Calculated properties

Task: estimate the PBEsol on HSE06 geometries result for interstitial Co in 4H-SiC in P63mc (4H polytype, charge 0, spin 1/2, about Cs symmetry, nucleus: C with 4 Si at 1.88 to 1.89 Å, 4.76 Å from the atom with the most spin, mean of 2 alike) (remark: this charge is never the stable one).
Answer: ¹³C Fermi contact term a 5.08 MHz, b(¹³C) (where A∥ = a + 2b) 1.76 MHz and spin density integrated over the atom's Voronoi cell 0.016 electrons